Relaxed structures from a DFT study of a Ge vacancy near the interface of pseudomorphic Si0.5Ge0.5 on Si(001)

They can include metastable forms and reference structures, such as a clean host or a free molecule. Learned potentials proposed many of the starting structures, and made any amorphous part.

A periodic cell (Ge119Si360, charge +1, net moment 1 μB), relaxed in HSE06:
479
Lattice="12.174 12.174 0 -12.174 12.174 0 0 0 33.1968" pbc="T T T"
Si -0.591 1.829 0.668
Ge -1.841 5.481 0.676
Ge 1.829 6.677 0.723
Si -6.711 7.97 0.684
Si 5.464 7.972 0.695
Ge -3.063 9.166 0.707
Ge 9.118 9.167 0.708
Ge 0.626 10.314 0.708
Si -7.906 11.58 0.724
Si 4.269 11.573 0.734
Ge -4.268 12.776 0.698
Ge 7.916 12.768 0.701
Si -0.582 14.003 0.691
Si -9.129 15.208 0.727
Si 3.04 15.191 0.731
Si -5.504 16.439 0.682
Si 6.674 16.437 0.667
Ge -1.828 17.646 0.676
Ge 1.831 18.844 0.714
Ge 0.626 22.49 0.696
Ge -6.097 6.111 2.043
Ge 0.018 0.032 2.099
Ge -1.181 3.636 2.1
Si 2.414 4.822 2.113
Ge 6.076 6.115 2.057
Ge -2.405 7.327 2.148
Si 1.223 8.502 2.136
Si -7.284 9.768 2.088
Si 4.896 9.767 2.107
Si -3.7 10.966 2.13
Si 8.492 10.961 2.144
Ge 0.022 12.199 2.119
Si -8.517 13.396 2.101
Si 3.649 13.382 2.116
Ge -4.93 14.625 2.126
Ge 7.247 14.628 2.11
Ge -1.173 15.815 2.124
Si 2.405 16.985 2.106
Ge -2.385 19.495 2.135
Si 1.231 20.675 2.116
Si 0.624 4.269 3.519
Ge 4.23 5.479 3.503
Ge -4.302 6.737 3.549
Si -0.548 7.885 3.53
Ge -9.118 9.156 3.5
Ge 3.056 9.155 3.519
Si -5.503 10.366 3.509
Si 6.689 10.367 3.521
Ge -1.865 11.56 3.513
Ge 10.34 11.558 3.53
Si -10.318 12.821 3.481
Si 1.86 12.794 3.522
Si -6.743 13.957 3.535
Si 5.441 13.963 3.518
Ge -3.049 15.22 3.538
Ge 9.123 15.221 3.523
Si 0.639 16.453 3.548
Ge 4.234 17.627 3.473
Ge -4.271 18.909 3.533
Si -0.526 20.059 3.518
Ge 1.225 2.44 4.938
Si 0.024 6.07 4.891
Si 3.655 7.309 4.907
Si -4.923 8.583 4.916
Si 7.301 8.57 4.904
Ge -1.2 9.706 4.916
Si -9.719 11.043 4.855
Si 2.457 11.011 4.912
Si -6.116 12.149 4.914
Si 6.076 12.175 4.904
Ge -7.304 15.8 4.948
Ge 4.856 15.79 4.943
Si 0.048 18.279 4.916
Si 3.654 19.46 4.861
Ge -1.147 21.863 4.928
Ge -3.685 4.876 4.973
Ge -2.467 13.379 5.005
Ge 9.722 13.393 4.997
Ge 1.214 14.605 4.953
Ge -3.664 17.061 4.977
Ge -1.779 5.478 6.35
Ge 1.848 6.662 6.315
Ge -6.759 7.915 6.304
Ge 5.487 7.913 6.295
Ge -3.081 9.086 6.331
Ge 0.629 10.422 6.34
Si -7.954 11.563 6.278
Si 4.258 11.607 6.28
Si -4.358 12.782 6.334
Si 7.841 12.8 6.331
Ge 1.893 18.892 6.341
Ge -3.027 21.273 6.332
Ge 0.707 22.597 6.345
Si -0.593 1.822 6.371
Si 3.04 3.061 6.361
Si -0.614 13.987 6.383
Si 3.029 15.24 6.368
Si -5.476 16.402 6.36
Si 6.672 16.399 6.357
Ge -1.754 17.668 6.356
Si -1.175 3.625 7.725
Si 2.494 4.856 7.748
Ge 1.199 8.523 7.738
Ge 4.85 9.788 7.7
Ge -3.779 10.941 7.731
Ge 8.554 10.999 7.723
Ge -8.512 13.385 7.726
Ge 3.627 13.395 7.749
Si -4.917 14.59 7.717
Si 7.246 14.596 7.72
Si -1.178 15.805 7.728
Si 2.465 17.045 7.747
Si 0.011 0.037 7.77
Si -2.465 7.274 7.76
Ge -7.756 9.655 7.751
Si -0.058 12.195 7.79
Ge 6.063 18.24 7.751
Ge -6.024 18.253 7.757
Si -2.301 19.509 7.765
Ge 1.674 20.882 7.825
Ge 0.659 4.204 9.15
Si 4.288 5.457 9.146
Si -4.268 6.694 9.122
Ge -5.72 10.288 9.138
Ge 6.697 10.392 9.148
Si -1.89 11.512 9.136
Si 10.392 11.552 9.136
Si -10.328 12.722 9.129
Si -6.696 14.036 9.141
Si 5.454 14.076 9.146
Ge -3.046 15.19 9.073
Ge 9.126 15.191 9.073
Si -4.15 18.91 9.121
Ge -0.649 7.884 9.179
Ge 3.033 9.156 9.178
Si 1.776 12.786 9.159
Ge 0.636 16.419 9.157
Si 4.213 17.7 9.155
Ge -0.4 20.16 9.168
Ge -3.664 4.871 10.512
Si -1.279 9.739 10.547
Si -9.752 10.928 10.537
Si 2.39 11.001 10.531
Ge -2.449 13.348 10.544
Ge 9.736 13.357 10.543
Si -7.33 15.817 10.527
Si 4.81 15.869 10.542
Ge -3.644 17.055 10.508
Si -1.231 21.931 10.539
Si 1.288 2.36 10.577
Si 0.047 6.05 10.561
Ge 3.67 7.266 10.576
Ge -4.901 8.494 10.557
Ge 7.329 8.515 10.557
Ge -6.085 12.223 10.561
Ge 6.095 12.266 10.575
Si 1.259 14.59 10.569
Si 0.069 18.268 10.557
Ge 3.593 19.569 10.57
Ge -1.802 5.486 11.938
Si -3.074 9.186 11.945
Si 9.144 9.186 11.947
Ge 0.571 10.362 11.927
Ge -7.953 11.568 11.944
Ge 4.206 11.611 11.946
Si -9.11 15.212 11.947
Ge -5.499 16.401 11.945
Ge -1.79 17.685 11.93
Ge 0.599 22.512 11.933
Ge -0.567 1.796 11.962
Si 1.83 6.628 11.96
Si -6.712 7.889 11.965
Si 5.503 7.887 11.96
Si -4.248 12.78 11.998
Si 7.934 12.8 12.005
Ge -0.577 13.975 11.963
Si 3.044 15.23 11.956
Ge 6.661 16.4 11.952
Si 1.825 18.817 11.983
Ge -2.495 7.341 13.35
Ge 1.214 8.48 13.328
Ge 4.89 9.731 13.329
Si 8.57 10.983 13.343
Si -8.54 13.427 13.349
Ge -1.213 3.651 13.406
Si 2.437 4.839 13.358
Ge 6.06 6.078 13.406
Ge -7.277 9.721 13.364
Si -3.617 10.979 13.353
Si -0.019 12.15 13.383
Si 3.645 13.44 13.351
Si -4.842 14.592 13.361
Si 7.331 14.6 13.376
Ge -1.211 15.835 13.394
Si 2.442 17.019 13.373
Ge 6.038 18.245 13.413
Ge -2.48 19.519 13.361
Ge 1.208 20.648 13.366
Si 0.001 24.335 13.388
Ge 1.825 12.791 14.74
Si 0.641 4.27 14.755
Si 4.215 5.446 14.787
Si -4.274 6.665 14.784
Ge -0.64 7.947 14.791
Ge 3.063 9.074 14.782
Ge -5.429 10.38 14.784
Ge 6.742 10.378 14.76
Si 10.362 11.55 14.75
Si -1.82 11.556 14.753
Ge -10.342 12.787 14.753
Ge -6.689 13.994 14.764
Ge 5.481 14.006 14.775
Si -3.074 15.238 14.764
Si 9.099 15.236 14.775
Si 0.634 16.449 14.76
Si 4.209 17.621 14.807
Si -4.265 18.837 14.787
Ge -0.645 20.119 14.822
Ge 3.062 21.248 14.804
Ge 1.22 2.472 16.2
Si -3.662 4.864 16.162
Ge 0.007 6.069 16.187
Si 3.654 7.246 16.19
Ge -4.855 8.489 16.198
Ge 7.316 8.494 16.189
Si -1.232 9.786 16.184
Ge -9.73 10.947 16.214
Ge 2.444 10.948 16.196
Si -6.088 12.18 16.201
Si 6.088 12.175 16.191
Ge -2.449 13.395 16.152
Ge 9.728 13.39 16.154
Ge 1.22 14.64 16.192
Si -7.311 15.839 16.168
Si 4.867 15.84 16.185
Si -3.66 17.034 16.159
Ge 0.008 18.237 16.201
Si 3.653 19.42 16.208
Si -1.235 21.964 16.197
Si -5.482 16.439 17.53
Si 6.694 16.442 17.539
Si -0.621 1.83 17.578
Si -1.856 5.456 17.556
Si 1.847 6.695 17.579
Si -6.718 7.889 17.573
Si 5.453 7.89 17.562
Si -3.015 9.14 17.574
Si 0.58 10.353 17.567
Si -7.882 11.57 17.584
Si 4.291 11.567 17.573
Si -4.281 12.779 17.567
Si 7.891 12.772 17.563
Si -0.622 14.005 17.576
Si -9.09 15.229 17.574
Si 3.077 15.228 17.576
Si -1.859 17.625 17.561
Si 1.845 18.867 17.592
Si -3.024 21.316 17.576
Si 0.577 22.528 17.579
Si -0.008 0.008 18.935
Si -1.233 3.651 18.931
Si 2.446 4.869 18.935
Si -2.425 7.298 18.917
Si 1.212 8.525 18.92
Si -7.304 9.728 18.927
Si 4.868 9.727 18.921
Si -3.657 10.957 18.925
Si 8.514 10.957 18.93
Si -0.007 12.18 18.927
Si -8.509 13.396 18.932
Si 3.664 13.391 18.926
Si -4.877 14.617 18.91
Si 7.299 14.614 18.909
Si -1.234 15.821 18.934
Si 2.445 17.039 18.942
Si -6.087 18.251 18.918
Si 6.09 18.251 18.927
Si -2.429 19.471 18.916
Si 1.21 20.699 18.927
Si 0.607 4.259 20.279
Si 4.269 5.476 20.293
Si -4.256 6.697 20.278
Si -0.604 7.902 20.284
Si -9.136 9.137 20.285
Si 3.038 9.136 20.281
Si -5.477 10.339 20.286
Si 6.692 10.338 20.286
Si -1.832 11.569 20.287
Si 10.339 11.569 20.29
Si -10.346 12.788 20.283
Si 1.827 12.784 20.279
Si -6.689 14.007 20.29
Si 5.483 14.004 20.286
Si -3.057 15.215 20.288
Si 9.118 15.214 20.287
Si 0.605 16.431 20.283
Si 4.268 17.649 20.297
Si -4.26 18.87 20.275
Si -0.609 20.076 20.286
Si 1.215 2.436 21.643
Si -3.654 4.871 21.643
Si 0.004 6.082 21.646
Si 3.653 7.309 21.64
Si -4.867 8.517 21.646
Si 7.305 8.516 21.644
Si -1.22 9.735 21.637
Si -9.741 10.961 21.645
Si 2.432 10.96 21.642
Si -6.085 12.172 21.64
Si 6.086 12.171 21.64
Si -2.443 13.391 21.648
Si 9.731 13.392 21.649
Si 1.214 14.607 21.642
Si -3.655 17.046 21.643
Si 0.002 18.256 21.648
Si 3.652 19.482 21.643
Si -1.222 21.909 21.639
Si -7.301 15.827 21.653
Si 4.873 15.824 21.653
Si -0.612 1.827 23.003
Si 3.041 3.045 23.003
Si -1.825 5.476 23.002
Si 1.829 6.696 23.003
Si -6.695 7.914 23.003
Si 5.477 7.914 23.003
Si -3.042 9.127 23.004
Si 0.605 10.348 22.999
Si -7.913 11.569 23.001
Si 4.259 11.568 23
Si -4.264 12.778 23.007
Si 7.908 12.779 23.006
Si -0.612 14 23.002
Si 3.04 15.217 23.003
Si -5.476 16.438 23.009
Si 6.698 16.437 23.008
Si -1.827 17.65 23.003
Si 1.827 18.87 23.004
Si -3.044 21.301 23.004
Si 0.604 22.523 23
Si -1.218 3.653 24.364
Si 2.436 4.871 24.363
Si -6.088 6.089 24.365
Si 6.086 6.089 24.366
Si -2.433 7.302 24.363
Si 1.215 8.523 24.359
Si -7.304 9.741 24.359
Si 4.869 9.741 24.359
Si -3.653 10.953 24.364
Si 8.52 10.954 24.363
Si -0.005 12.174 24.361
Si 12.17 12.175 24.361
Si -8.522 13.394 24.361
Si 3.649 13.392 24.36
Si -4.869 14.608 24.364
Si 7.304 14.608 24.364
Si -1.218 15.826 24.364
Si 2.434 17.044 24.362
Si -2.434 19.477 24.364
Si 1.215 20.698 24.36
Si -3.043 3.041 25.723
Si 0.608 4.266 25.722
Si 4.261 5.478 25.724
Si -4.26 6.695 25.723
Si -0.609 7.915 25.723
Si -9.132 9.133 25.716
Si 3.042 9.133 25.717
Si -5.48 10.346 25.721
Si 6.693 10.346 25.721
Si -1.829 11.565 25.724
Si 10.345 11.565 25.724
Si -10.35 12.787 25.718
Si 1.823 12.786 25.719
Si -6.696 14.002 25.721
Si 5.476 14.001 25.719
Si -3.043 15.215 25.724
Si 0.607 16.439 25.723
Si 4.259 17.651 25.722
Si -4.26 18.869 25.724
Si -0.61 20.089 25.724
Si 1.219 2.441 27.078
Si -3.653 4.866 27.082
Si 0 6.091 27.084
Si 3.649 7.306 27.077
Si -4.87 8.521 27.081
Si 7.303 8.521 27.08
Si -1.22 9.74 27.084
Si -9.739 10.96 27.074
Si 2.434 10.96 27.075
Si -6.088 12.174 27.078
Si 6.084 12.174 27.077
Si -2.434 13.391 27.085
Si 9.739 13.391 27.085
Si 1.217 14.613 27.08
Si -7.302 15.826 27.083
Si 4.869 15.825 27.08
Si -3.653 17.041 27.083
Si -0.002 18.264 27.084
Si 3.647 19.479 27.075
Si -1.221 21.915 27.084
Si -0.604 1.829 28.439
Si 3.044 3.05 28.44
Si -1.827 5.479 28.441
Si 1.826 6.703 28.443
Si -6.7 7.908 28.433
Si 5.475 7.909 28.434
Si -3.048 9.135 28.444
Si 9.124 9.133 28.444
Si 0.611 10.354 28.436
Si -7.915 11.568 28.435
Si 4.258 11.567 28.436
Si -4.265 12.784 28.44
Si 7.907 12.783 28.438
Si -0.605 14.001 28.442
Si 3.045 15.22 28.44
Si -5.477 16.432 28.445
Si 6.694 16.43 28.441
Si -1.828 17.651 28.443
Si 1.825 18.875 28.442
Si 0.612 22.528 28.435
Si -1.213 3.653 29.8
Si 2.439 4.878 29.801
Si 6.081 6.085 29.798
Si -2.444 7.304 29.798
Si 1.218 8.534 29.799
Si -7.306 9.736 29.785
Si 4.868 9.736 29.787
Si -3.654 10.965 29.804
Si 8.517 10.963 29.802
Si -12.161 12.18 29.797
Si 0.012 12.178 29.801
Si -8.523 13.395 29.795
Si 3.65 13.391 29.799
Si -4.874 14.604 29.807
Si 7.296 14.603 29.804
Si -1.215 15.825 29.802
Si 2.439 17.048 29.798
Si 6.078 18.256 29.795
Si -2.447 19.476 29.8
Si 1.218 20.707 29.797
Si -0.615 7.922 31.146
Si -5.49 10.352 31.15
Si 10.355 11.576 31.145
Si -0.615 20.094 31.144
Si 0.617 4.26 31.158
Si 4.261 5.486 31.171
Si -4.277 6.697 31.155
Si -9.125 9.136 31.155
Si 3.05 9.136 31.158
Si 6.684 10.35 31.153
Si -1.818 11.579 31.155
Si -10.337 12.784 31.168
Si 1.837 12.779 31.172
Si -6.708 14.006 31.165
Si 5.467 14 31.169
Si -3.042 15.212 31.16
Si 9.13 15.213 31.151
Si 0.619 16.428 31.156
Si 4.26 17.653 31.168
Si -4.276 18.869 31.164
Si 1.237 2.44 32.529
Si -3.689 4.855 32.498
Si 0.001 6.097 32.49
Si 3.668 7.324 32.525
Si -4.897 8.525 32.507
Si 7.278 8.526 32.515
Si -1.219 9.749 32.5
Si -9.699 10.963 32.524
Si 2.476 10.959 32.532
Si -6.118 12.169 32.511
Si 6.059 12.163 32.52
Si -2.404 13.402 32.527
Si 9.764 13.399 32.512
Si 1.234 14.608 32.531
Si -7.326 15.828 32.535
Si 4.843 15.821 32.536
Si -3.69 17.027 32.51
Si 0.004 18.265 32.483
Si 3.668 19.493 32.517
Si -1.22 21.923 32.492

A periodic cell (Ge119Si360), relaxed in HSE06:
479
Lattice="12.174 12.174 0 -12.174 12.174 0 0 0 33.1968" pbc="T T T"
Si -0.596 1.831 0.667
Ge -1.835 5.475 0.676
Ge 1.831 6.675 0.729
Si -6.707 7.966 0.678
Si 5.462 7.967 0.701
Ge -3.058 9.163 0.704
Ge 9.113 9.167 0.705
Ge 0.628 10.314 0.714
Si -7.905 11.579 0.718
Si 4.268 11.571 0.74
Ge -4.267 12.777 0.693
Ge 7.911 12.77 0.7
Si -0.582 13.997 0.686
Si -9.129 15.21 0.724
Si 3.041 15.184 0.725
Si -5.504 16.44 0.68
Si 6.682 16.431 0.664
Ge -1.831 17.641 0.671
Ge 1.831 18.84 0.708
Ge 0.623 22.49 0.691
Ge -6.088 6.104 2.032
Ge 0.011 0.033 2.092
Ge -1.184 3.632 2.11
Si 2.413 4.817 2.12
Ge 6.071 6.109 2.065
Ge -2.396 7.321 2.143
Si 1.224 8.5 2.143
Si -7.282 9.766 2.079
Si 4.895 9.764 2.113
Si -3.694 10.966 2.121
Si 8.484 10.963 2.139
Ge 0.026 12.201 2.126
Si -8.516 13.399 2.092
Si 3.65 13.382 2.121
Ge -4.928 14.627 2.123
Ge 7.252 14.627 2.12
Ge -1.177 15.807 2.116
Si 2.405 16.976 2.094
Ge -2.393 19.491 2.126
Si 1.228 20.673 2.107
Si 0.624 4.261 3.528
Ge 4.228 5.467 3.517
Ge -4.291 6.73 3.539
Si -0.546 7.882 3.535
Ge -9.117 9.153 3.486
Ge 3.056 9.153 3.529
Si -5.495 10.364 3.493
Si 6.688 10.366 3.526
Ge -1.863 11.559 3.515
Ge 10.329 11.561 3.521
Si -10.32 12.825 3.465
Si 1.863 12.8 3.533
Si -6.739 13.957 3.527
Si 5.442 13.964 3.526
Ge -3.049 15.217 3.54
Ge 9.125 15.218 3.546
Si 0.634 16.445 3.534
Ge 4.239 17.618 3.451
Ge -4.273 18.906 3.535
Si -0.536 20.056 3.501
Si -9.722 11.048 4.828
Si 3.661 19.445 4.828
Ge 1.227 2.428 4.945
Si 0.023 6.065 4.898
Si 3.653 7.303 4.918
Si -4.912 8.577 4.893
Si 7.301 8.567 4.909
Ge -1.201 9.704 4.921
Si 2.459 11.013 4.921
Si -6.11 12.147 4.895
Si 6.079 12.176 4.91
Ge 4.855 15.796 4.945
Si 0.037 18.269 4.888
Ge -1.162 21.864 4.904
Ge -3.691 4.879 4.988
Ge -2.468 13.377 5.009
Ge 9.734 13.384 5.017
Ge 1.218 14.617 4.965
Ge -7.309 15.781 4.964
Ge -3.665 17.059 4.981
Si -7.945 11.557 6.243
Ge 1.848 6.646 6.326
Ge -6.749 7.918 6.261
Ge 5.487 7.913 6.301
Ge -3.084 9.081 6.331
Ge 0.629 10.418 6.346
Si 4.259 11.617 6.29
Si -4.361 12.775 6.333
Si 7.841 12.805 6.342
Ge 1.881 18.883 6.287
Ge -3.026 21.275 6.332
Ge 0.692 22.595 6.298
Si -0.571 1.794 6.398
Ge -1.776 5.468 6.361
Si -0.614 13.99 6.387
Si -9.135 15.197 6.385
Si 3.031 15.268 6.386
Si -5.477 16.396 6.366
Si 6.656 16.418 6.375
Ge -1.752 17.672 6.355
Si -1.164 3.608 7.733
Ge 1.198 8.515 7.743
Ge -7.797 9.626 7.671
Ge 4.853 9.794 7.706
Ge -3.806 10.927 7.736
Ge 8.562 11.002 7.73
Ge -8.52 13.326 7.749
Si -4.921 14.581 7.722
Si 7.24 14.609 7.726
Si -1.177 15.81 7.732
Ge 1.695 20.879 7.715
Si 2.496 4.831 7.756
Si -2.469 7.269 7.764
Si -12.12 12.171 7.794
Si -0.064 12.193 7.794
Ge 3.624 13.412 7.754
Si 2.467 17.091 7.756
Ge -6.018 18.253 7.763
Ge 6.034 18.272 7.761
Si -2.28 19.519 7.769
Si -4.28 6.702 9.124
Ge -5.774 10.27 9.12
Si -1.902 11.5 9.133
Si 10.407 11.542 9.141
Si -6.699 14.015 9.145
Ge -3.048 15.19 9.075
Ge 9.127 15.19 9.078
Si -4.141 18.923 9.119
Ge -0.352 20.18 9.15
Ge 0.682 4.134 9.167
Si 4.292 5.447 9.15
Ge -0.646 7.859 9.185
Ge 3.033 9.155 9.181
Ge 6.695 10.418 9.154
Si -10.257 12.51 9.194
Si 1.771 12.793 9.161
Si 5.432 14.144 9.154
Ge 0.638 16.438 9.158
Si 4.15 17.888 9.189
Ge -3.669 4.876 10.51
Si -1.283 9.726 10.545
Si 2.388 11.005 10.53
Ge -2.455 13.341 10.545
Ge 9.746 13.351 10.544
Si -7.331 15.801 10.528
Si 4.773 15.979 10.529
Ge -3.641 17.063 10.51
Si 1.329 2.243 10.563
Si 0.059 6.009 10.556
Ge 3.672 7.26 10.575
Ge -4.927 8.498 10.561
Ge 7.333 8.53 10.558
Si -9.625 10.557 10.561
Ge -6.11 12.196 10.572
Ge 6.083 12.309 10.571
Si 1.257 14.604 10.568
Si 0.087 18.293 10.562
Ge 3.494 19.892 10.601
Si -1.197 21.929 10.55
Ge -1.801 5.48 11.935
Si -3.086 9.185 11.94
Si 9.159 9.19 11.943
Ge 0.567 10.361 11.923
Ge 4.204 11.622 11.942
Si -9.111 15.187 11.948
Ge -5.498 16.398 11.942
Ge 6.647 16.419 11.948
Ge -1.779 17.697 11.925
Ge -0.551 1.779 11.963
Si 1.83 6.618 11.958
Si -6.734 7.917 11.992
Si 5.506 7.889 11.957
Ge -7.975 11.547 11.976
Si -4.26 12.769 11.993
Si 7.935 12.808 12.001
Ge -0.58 13.978 11.959
Si 3.042 15.257 11.953
Si 1.835 18.86 12
Ge 0.63 22.509 11.963
Si 2.436 4.824 13.349
Ge -2.498 7.34 13.343
Ge 1.212 8.475 13.32
Ge 4.891 9.736 13.322
Si 8.573 10.987 13.338
Si 3.646 13.457 13.341
Ge -1.206 3.641 13.396
Ge 6.057 6.076 13.403
Ge -7.248 9.739 13.411
Si -3.615 10.978 13.357
Si -0.017 12.154 13.379
Si -8.536 13.408 13.356
Si -4.844 14.587 13.358
Si 7.326 14.611 13.366
Ge -1.21 15.843 13.389
Si 2.444 17.045 13.371
Ge 6.027 18.261 13.413
Ge -2.482 19.522 13.365
Ge 1.175 20.645 13.412
Si 0.009 24.317 13.394
Ge 1.828 12.801 14.733
Si 0.639 4.269 14.754
Si 4.211 5.441 14.782
Si -4.278 6.67 14.78
Ge -0.643 7.949 14.786
Ge 3.063 9.075 14.774
Ge -5.407 10.388 14.818
Ge 6.744 10.38 14.753
Si -1.816 11.56 14.752
Si 10.364 11.552 14.751
Ge -10.344 12.791 14.765
Ge -6.689 13.992 14.767
Ge 5.482 14.011 14.771
Si -3.074 15.239 14.758
Si 9.1 15.239 14.766
Si 0.636 16.462 14.754
Si 4.209 17.625 14.816
Si -4.269 18.836 14.785
Ge 3.062 21.248 14.814
Ge -0.667 20.115 14.856
Ge 9.726 13.392 16.149
Ge 1.218 2.473 16.202
Si -3.662 4.867 16.154
Ge 0.006 6.07 16.181
Si 3.651 7.245 16.182
Ge -4.844 8.486 16.212
Ge 7.314 8.495 16.186
Si -1.23 9.787 16.182
Ge -9.731 10.948 16.221
Ge 2.445 10.952 16.186
Si -6.081 12.19 16.216
Si 6.088 12.177 16.185
Ge -2.448 13.399 16.151
Ge 1.22 14.649 16.186
Si -7.31 15.837 16.168
Si 4.867 15.842 16.185
Si -3.662 17.033 16.158
Ge 0.002 18.232 16.215
Si 3.653 19.423 16.217
Si -1.247 21.971 16.211
Si -5.484 16.44 17.53
Si 6.696 16.443 17.537
Si -0.625 1.833 17.577
Si -1.857 5.458 17.552
Si 1.845 6.697 17.574
Si -6.715 7.89 17.579
Si 5.45 7.89 17.557
Si -3.006 9.14 17.581
Si 9.142 9.145 17.583
Si 0.584 10.356 17.563
Si -7.882 11.572 17.589
Si 4.291 11.568 17.567
Si -4.275 12.787 17.575
Si 7.89 12.774 17.56
Si -0.62 14.01 17.572
Si -9.092 15.231 17.574
Si 3.077 15.229 17.575
Si -1.864 17.62 17.568
Si 1.844 18.867 17.598
Si 0.575 22.531 17.584
Si -0.011 0.012 18.936
Si -1.236 3.653 18.93
Si 2.445 4.872 18.933
Si -2.42 7.297 18.92
Si 1.213 8.527 18.916
Si -7.302 9.73 18.931
Si 4.866 9.728 18.916
Si -3.653 10.96 18.928
Si 8.508 10.961 18.932
Si -0.006 12.182 18.923
Si -8.511 13.399 18.934
Si 3.664 13.392 18.923
Si -4.875 14.623 18.916
Si 7.299 14.615 18.907
Si -1.235 15.819 18.939
Si 2.446 17.039 18.944
Si -6.088 18.253 18.916
Si 6.092 18.25 18.929
Si -2.432 19.472 18.918
Si 1.208 20.7 18.931
Si 0.606 4.26 20.277
Si 4.268 5.478 20.291
Si -4.254 6.698 20.279
Si -0.6 7.903 20.285
Si -9.136 9.138 20.286
Si 3.038 9.137 20.278
Si -5.475 10.34 20.288
Si 6.687 10.339 20.286
Si -1.829 11.571 20.287
Si 10.336 11.571 20.29
Si -10.348 12.79 20.284
Si 1.828 12.785 20.276
Si -6.69 14.009 20.291
Si 5.483 14.006 20.284
Si -3.057 15.216 20.294
Si 9.117 15.216 20.286
Si 0.604 16.431 20.285
Si 4.27 17.649 20.298
Si -4.263 18.871 20.276
Si -0.611 20.076 20.288
Si 1.214 2.438 21.642
Si -3.654 4.872 21.643
Si 0.006 6.082 21.646
Si 3.653 7.31 21.639
Si -4.865 8.518 21.646
Si 7.303 8.518 21.644
Si -1.218 9.736 21.637
Si -9.742 10.963 21.645
Si 2.432 10.961 21.64
Si -6.085 12.173 21.641
Si 6.084 12.173 21.639
Si 9.73 13.394 21.649
Si 1.215 14.606 21.642
Si -3.656 17.049 21.645
Si 0.001 18.256 21.648
Si 3.653 19.482 21.643
Si -1.223 21.911 21.639
Si -2.443 13.39 21.65
Si -7.302 15.829 21.653
Si 4.873 15.824 21.654
Si -0.613 1.828 23.002
Si 3.041 3.046 23.003
Si -1.825 5.476 23.002
Si 1.831 6.696 23.002
Si -6.695 7.914 23.003
Si 5.476 7.914 23.002
Si -3.04 9.128 23.003
Si 9.129 9.128 23.003
Si 0.606 10.349 22.998
Si -7.913 11.569 23.001
Si 4.257 11.569 22.999
Si -4.264 12.778 23.008
Si 7.907 12.78 23.005
Si -0.612 14 23.003
Si 3.04 15.217 23.003
Si -5.477 16.439 23.009
Si 6.698 16.437 23.008
Si -1.827 17.652 23.005
Si 1.827 18.87 23.004
Si 0.603 22.523 22.999
Si -1.218 3.653 24.364
Si 2.436 4.872 24.363
Si -6.088 6.088 24.365
Si 6.085 6.09 24.365
Si -2.433 7.302 24.362
Si 1.216 8.523 24.358
Si -7.304 9.741 24.359
Si 4.868 9.742 24.358
Si -3.653 10.952 24.364
Si 8.519 10.954 24.363
Si -0.004 12.173 24.361
Si 12.169 12.175 24.361
Si -8.523 13.394 24.36
Si 3.649 13.392 24.361
Si -4.869 14.608 24.364
Si 7.304 14.608 24.364
Si -1.218 15.826 24.363
Si 2.434 17.044 24.362
Si -2.435 19.478 24.364
Si 1.214 20.698 24.36
Si -3.043 3.041 25.723
Si 0.608 4.266 25.721
Si 4.261 5.478 25.723
Si -4.259 6.694 25.722
Si -0.608 7.914 25.722
Si -9.132 9.133 25.716
Si 3.042 9.133 25.716
Si -5.48 10.345 25.721
Si 6.692 10.347 25.719
Si -1.828 11.564 25.723
Si 10.344 11.566 25.722
Si -10.35 12.787 25.717
Si 1.823 12.785 25.719
Si -6.697 14.001 25.72
Si 5.476 14 25.719
Si -3.043 15.215 25.724
Si 0.607 16.439 25.722
Si 4.259 17.651 25.721
Si -4.261 18.869 25.723
Si -0.61 20.09 25.724
Si 1.219 2.44 27.077
Si -3.652 4.866 27.082
Si 0 6.091 27.083
Si 3.648 7.306 27.076
Si -4.87 8.519 27.081
Si 7.302 8.522 27.079
Si -1.219 9.739 27.083
Si -9.74 10.96 27.073
Si 2.434 10.959 27.074
Si -6.088 12.174 27.077
Si 6.083 12.173 27.076
Si -2.434 13.39 27.084
Si 9.739 13.391 27.084
Si 1.217 14.612 27.079
Si -7.302 15.826 27.081
Si 4.869 15.824 27.079
Si -3.653 17.041 27.082
Si -0.002 18.264 27.084
Si 3.648 19.479 27.075
Si -1.221 21.915 27.084
Si -0.603 1.829 28.437
Si 3.044 3.049 28.439
Si -1.826 5.478 28.441
Si 1.827 6.703 28.442
Si -6.7 7.906 28.432
Si 5.474 7.909 28.433
Si -3.047 9.133 28.443
Si 9.123 9.133 28.443
Si 0.611 10.351 28.435
Si -7.916 11.568 28.434
Si 4.258 11.565 28.435
Si -4.265 12.783 28.438
Si 7.906 12.781 28.437
Si -0.605 14 28.441
Si 3.045 15.218 28.439
Si -5.478 16.431 28.444
Si 6.695 16.429 28.44
Si -1.828 17.651 28.442
Si 1.826 18.874 28.441
Si 0.611 22.528 28.434
Si -1.212 3.652 29.798
Si 2.44 4.878 29.8
Si 6.08 6.085 29.797
Si -2.442 7.303 29.799
Si 1.22 8.532 29.8
Si -7.306 9.735 29.783
Si 4.866 9.735 29.788
Si -3.653 10.963 29.802
Si 8.514 10.961 29.802
Si -12.163 12.18 29.797
Si 0.012 12.175 29.799
Si -8.524 13.395 29.794
Si 3.65 13.39 29.797
Si -4.874 14.603 29.804
Si 7.296 14.601 29.802
Si -1.215 15.824 29.8
Si 2.44 17.046 29.797
Si 6.08 18.254 29.794
Si -2.448 19.476 29.798
Si 1.217 20.706 29.795
Si -0.612 7.92 31.148
Si -5.489 10.351 31.147
Si 10.353 11.576 31.144
Si 9.131 15.211 31.147
Si -0.616 20.092 31.142
Si 0.619 4.26 31.156
Si 4.261 5.487 31.17
Si -4.274 6.694 31.154
Si -9.124 9.135 31.153
Si 3.05 9.135 31.161
Si 6.681 10.349 31.154
Si -1.817 11.575 31.152
Si -10.338 12.785 31.167
Si 1.837 12.774 31.17
Si -6.709 14.006 31.163
Si 5.466 13.997 31.167
Si -3.043 15.211 31.157
Si 0.62 16.425 31.153
Si 4.262 17.65 31.167
Si -4.277 18.87 31.162
Si 1.235 2.441 32.529
Si -3.684 4.851 32.495
Si 0.005 6.094 32.492
Si 3.668 7.322 32.528
Si -4.893 8.524 32.504
Si 7.273 8.524 32.516
Si -1.215 9.748 32.5
Si -9.7 10.962 32.52
Si 2.476 10.957 32.535
Si -6.116 12.169 32.507
Si 6.055 12.163 32.521
Si -2.404 13.399 32.521
Si 9.761 13.399 32.51
Si 1.234 14.603 32.527
Si -7.326 15.829 32.532
Si 4.847 15.817 32.536
Si -3.692 17.025 32.505
Si 0.003 18.262 32.479
Si 3.67 19.49 32.513
Si -1.223 21.922 32.489
